Q: What does PET-MAD-S 1.6 (machine-learned potential) give for Au<sub>Ge</sub> (q = 0) (4-fold site) in Ba<sub>2</sub>Au<sub>5</sub>Ge<sub>3</sub> (No. 115) (30-atom simulation cell, with respect to the elemental phases)?
A: The formation enthalpy is -0.6 eV.

Task: estimate the HSE06 result for Ta<sub>Si</sub> (q = 0) (site 3 of 4) in TaSi<sub>2</sub>C<sub>3</sub> (No. 8) (36-atom simulation cell).
Answer: mean density of states in a window of roughly ±0.4 eV centred on E<sub>F</sub> 0.160 states/eV per atom

Task: estimate the r²SCAN result for a Be<sub>2</sub>Zn<sub>3</sub>Se<sub>5</sub>(11-20) slab (No. 160) (7.7 Å thin film).
Answer: EA 3.2 eV

Q: What does HSE06 give for the (11-20) surface of barium hexafluoronickelate(IV) (No. 166) (11.0 Å thin film)?
A: The average nearest-neighbor distance is 1.894 Å, the slab thickness between the outermost nuclei is 9.859 Å and the separation of the closest pair of atoms is 1.749 Å.

Q: What does mBEEF give for a neutral Ru-on-Y antisite in Y2RuNi3Ga4 (P-4m2) (30-atom cell, from the pure elements) (remark: doubtful: it includes the strain energy of another functional's geometry)?
A: The formation enthalpy is 4.2 eV.

Q: What does HLE17 give for Ru<sub>Ir</sub> in ZrIrP (No. 157) (1 out of 9)?
A: The mean density of states in a window of roughly ±0.4 eV centred on E<sub>F</sub> is 0.555 states/eV per atom.

Q: What does HSE12 give for a MnAl<sub>2</sub>Ge(0 0 1) slab (No. 63) (15.7 Å thin film) (remark: doubtful: it includes the strain energy of another functional's geometry)?
A: The surface energy σ is 1.3 J m⁻².

Q: What does r²SCAN give for C<sub>N</sub> in barium hydride nitride (No. 164) (1 out of 9)?
A: The calculated largest energy gap near the Fermi level is 0.650 eV and the calculated energy of the lowest unoccupied state relative to the highest occupied state is 0.612 eV.

Q: What does r2SCAN+rVV10 give for Cr substituting for V (next to 2 Ru and 6 V) in V8Ru (I4/mmm) (1 in 24)?
A: The ΔE<sub>sub</sub> is 0.4 eV.

Q: What does HSE06 give for Co substituting for Bi in tetragonal scheelite BiVO4 (I41/a) (1 in 4) (remark: doubtful: it includes the strain energy of another functional's geometry)?
A: The ΔE<sub>sub</sub> is 1.8 eV.

Q: What does PBEsol give for a Na<sub>4</sub>SnSe<sub>4</sub>(0 0 1) slab (No. 114) (10.9 Å thin film)?
A: The valence band maximum below the vacuum level is 5.6 eV.

Q: What does PBEsol give for As<sub>Ti</sub> in cubic strontium titanium trioxide (1 out of 8) (remark: doubtful)?
A: The total spin moment per cell is 0.258 μ_B and the maximum spin magnetic moment on a single atom is 0.045 μ_B.